formula	symmetry	method	remark	top zone-centre optical mode [cm^-1]
orthorhombic La4RhAg3	Pmm2, No. 25	r2SCAN	without LO-TO splitting	135
cubic Co8Mn3FeGa4	Pm-3m, No. 221	PBEsol	without LO-TO splitting	307
cubic InCuSb	F-43m, No. 216	SevenNet-0 (machine-learned potential)	without LO-TO splitting	103
cubic MoFeIrGe	F-43m, No. 216	PET-OMat-S (machine-learned potential)	not the ground state; without LO-TO splitting	204
triclinic C30H36Br2N2O4	P-1, No. 2	PET-OMAD-S+D3(BJ) (machine-learned potential)	without LO-TO splitting	3069
tetragonal SrScSb	I4/mmm, No. 139	SevenNet-l3i5 (machine-learned potential)	without LO-TO splitting	184
Ta7Ir	Im-3m	HSE06	without LO-TO splitting	192
trigonal YZn2O6	P-31m, No. 162	PET-OMat-S (machine-learned potential)	doubtful: it relaxed to a cell whose proportions differ from the given one's by over 8%; without LO-TO splitting	543